PbBiReO<sub>7</sub> (No. 148), (0001) surface by r²SCAN+rVV10 => VBM depth below vacuum (semi-local functional) 8.69 eV, electron affinity χ from a semilocal functional 6.84 eV
AgAlSeS (No. 24), (101) surface, atoms: as cut by r²SCAN+rVV10 => VBM depth below vacuum (semi-local functional) 5.33 eV, electron affinity χ from a semilocal functional 3.25 eV
GaAlSeS<sub>2</sub> (No. 164), (0001) surface by r²SCAN+rVV10 => VBM depth below vacuum (semi-local functional) 7.43 eV, electron affinity χ from a semilocal functional 5.34 eV
ZnInIO6 (P321), (10-10) surface by r²SCAN+rVV10 => VBM depth below vacuum (semi-local functional) 8.48 eV, electron affinity χ from a semilocal functional 6.51 eV
AgAuSc<sub>2</sub>O<sub>4</sub> (No. 166), (10-14) surface by r²SCAN => VBM depth below vacuum (semi-local functional) 4.81 eV, electron affinity χ from a semilocal functional 2.96 eV
4H-SiC (P63mc), (11-20) surface by r²SCAN => VBM depth below vacuum (semi-local functional) 6.07 eV, electron affinity χ from a semilocal functional 3.48 eV [experiment: SiC (4H, P63mc): electron affinity = 3.2 eV; SiC (phase not stated): ionisation energy = 6.5 eV (approximate value)]
ilmenite-type zinc metatitanate (No. 148), (0001) surface by r²SCAN+rVV10 => VBM depth below vacuum (semi-local functional) 6.58 eV, electron affinity χ from a semilocal functional 3.11 eV
Cd2Sb2O7 (Fd-3m), (211) surface, against: water by r²SCAN+rVV10 => VBM depth below vacuum (semi-local functional) 7.15 eV, electron affinity χ from a semilocal functional 5.79 eV
chalcopyrite CuAlS2 (I-42d), (101) surface, against: water by r²SCAN+rVV10 => VBM depth below vacuum (semi-local functional) 5.61 eV, electron affinity χ from a semilocal functional 3.38 eV
CaPbHg<sub>3</sub>Cl<sub>12</sub> (No. 5), (001) surface by r²SCAN+rVV10 => VBM depth below vacuum (semi-local functional) 7.89 eV, electron affinity χ from a semilocal functional 6.18 eV
boron nitride (BN) (No. 187), (0001) surface by r²SCAN+rVV10 => VBM depth below vacuum (semi-local functional) 6.06 eV, electron affinity χ from a semilocal functional 1.17 eV [experiment: BN (cubic, F-43m): electron affinity = -0.3 eV]
CdSb2O6 (P-31m), (10-11) surface by r²SCAN+rVV10 => VBM depth below vacuum (semi-local functional) 8.18 eV, electron affinity χ from a semilocal functional 6.08 eV
Cd<sub>3</sub>GeO<sub>5</sub> (No. 129), (101) surface by r²SCAN+rVV10 => VBM depth below vacuum (semi-local functional) 6.36 eV, electron affinity χ from a semilocal functional 5.36 eV
Hg<sub>2</sub>GeO<sub>4</sub> (No. 15), (010) surface by r²SCAN+rVV10 => VBM depth below vacuum (semi-local functional) 7.31 eV, electron affinity χ from a semilocal functional 5.71 eV
ThAl<sub>2</sub>As<sub>2</sub>Te<sub>2</sub> (No. 164), (0001) surface by r²SCAN+rVV10 => VBM depth below vacuum (semi-local functional) 5.10 eV, electron affinity χ from a semilocal functional 4.27 eV
HfZrO2(TeO3)2 (P21), (100) surface by r²SCAN+rVV10 => VBM depth below vacuum (semi-local functional) 5.91 eV, electron affinity χ from a semilocal functional 1.87 eV
Tl<sub>2</sub>Cu<sub>2</sub>SiS<sub>4</sub> (No. 68), (010) surface by r²SCAN+rVV10 => VBM depth below vacuum (semi-local functional) 3.70 eV, electron affinity χ from a semilocal functional 2.65 eV
WSeBr (No. 216), (100) surface by r²SCAN => VBM depth below vacuum (semi-local functional) 4.98 eV, electron affinity χ from a semilocal functional 3.77 eV
Pb<sub>2</sub>(BO<sub>3</sub>)I (No. 150), (0001) surface by r²SCAN+rVV10 => VBM depth below vacuum (semi-local functional) 6.55 eV, electron affinity χ from a semilocal functional 3.25 eV
CuBTe<sub>2</sub> (No. 122), (110) surface by r²SCAN+rVV10 => VBM depth below vacuum (semi-local functional) 4.55 eV, electron affinity χ from a semilocal functional 3.31 eV
SnGeS<sub>2</sub> (No. 26), (010) surface by r²SCAN+rVV10 => VBM depth below vacuum (semi-local functional) 4.65 eV, electron affinity χ from a semilocal functional 3.64 eV
Cu<sub>3</sub>TaTe<sub>2</sub>Se<sub>2</sub> (No. 35), (100) surface by r²SCAN+rVV10 => VBM depth below vacuum (semi-local functional) 4.53 eV, electron affinity χ from a semilocal functional 3.26 eV
LiInGeO<sub>4</sub> (No. 91), (001) surface by r²SCAN+rVV10 => VBM depth below vacuum (semi-local functional) 8.28 eV, electron affinity χ from a semilocal functional 5.31 eV
Tl3TaS4 (I-43m), (110) surface by r²SCAN+rVV10 => VBM depth below vacuum (semi-local functional) 5.66 eV, electron affinity χ from a semilocal functional 2.84 eV
TlBO3 (P6322), (10-12) surface by r²SCAN+rVV10 => VBM depth below vacuum (semi-local functional) 6.74 eV, electron affinity χ from a semilocal functional 5.80 eV
TlYS<sub>2</sub> (No. 166), (10-14) surface by r²SCAN+rVV10 => VBM depth below vacuum (semi-local functional) 4.35 eV, electron affinity χ from a semilocal functional 2.62 eV
Ca<sub>3</sub>Pb<sub>2</sub>Bi<sub>2</sub>O<sub>12</sub> (No. 148), (0001) surface by r²SCAN+rVV10 => VBM depth below vacuum (semi-local functional) 7.76 eV, electron affinity χ from a semilocal functional 6.01 eV
ilmenite magnesium titanate, (10-14) surface by r²SCAN+rVV10 => VBM depth below vacuum (semi-local functional) 7.68 eV, electron affinity χ from a semilocal functional 3.62 eV
CsAs<sub>4</sub>O<sub>6</sub>Cl (No. 191), (0001) surface by r²SCAN+rVV10 => VBM depth below vacuum (semi-local functional) 6.71 eV, electron affinity χ from a semilocal functional 2.65 eV
uranyl bromide (UO<sub>2</sub>Br<sub>2</sub>) (No. 64), (100) surface by r²SCAN+rVV10 => VBM depth below vacuum (semi-local functional) 8.19 eV, electron affinity χ from a semilocal functional 6.29 eV
LiBiMgCl<sub>6</sub> (No. 146), (0001) surface, against: GaAs by r²SCAN+rVV10 => VBM depth below vacuum (semi-local functional) 7.86 eV, electron affinity χ from a semilocal functional 3.79 eV
HgSeSO<sub>7</sub> (No. 4), (101) surface by r²SCAN => VBM depth below vacuum (semi-local functional) 9.27 eV, electron affinity χ from a semilocal functional 6.73 eV